First-principles data

- monoclinic YZrCo [P2<sub>1</sub>/m]: DFT-r2SCAN energy of formation -0.05 eV per atom
- triclinic Zn<sub>2</sub>Ga<sub>2</sub>Al<sub>3</sub> [P-1]: DFT-r2SCAN energy of formation 0.09 eV per atom